Simulation summary

Ga₂SeTe₂ in Imm2, ε_biax = +3% in the (001) plane by MACE-MPA-0 (machine-learned potential) → energy relative to the unstrained cell 8.922 meV/atom, mean in-plane stress, positive in tension 1.495 GPa
NbMo4Si in Amm2 by PET-OMat-S (machine-learned potential) → shear modulus (Hill average) 48.20 GPa, Young's modulus (Hill average) 134.6 GPa, highest zone-centre vibration of the computed cell 280.5 cm⁻¹, energy of mixing from Nb5Si and Mo5Si in the Cmmm structure -2.328 meV/atom, Poisson's ratio (Hill average) 0.397, longitudinal speed of sound in a polycrystal 5.607 km/s
AlCuRu₂ in P4/mmm by DFT-r2SCAN (remark: doubtful) → mean Fermi velocity 3.975 10⁵ m/s
SrMgRh2N2 in P4/mmm by DFT-r2SCAN → density of states within about 0.2 eV of the Fermi level 0.427 states/eV per atom
Sc₄SiSe₃ in I4/mmm, under uniaxial strain of +2% in the [100] direction, other dimensions fixed by DFT-PBEsol → lowest optical phonon at the zone centre (negative if imaginary) 92.43 cm⁻¹
InAgSTe in I2₁2₁2₁ by DFT-r2SCAN → formation energy -0.46 eV per atom
InLaO₃ in P6₃/mmc, ε_biax = -2.4% in the (0001) plane by DFT-HSE06 → strain normal to the (0001) plane 2.825 %
Au₅ZrP in P4/mmm by vdW-DF3-opt2 → formation energy -0.11 eV per atom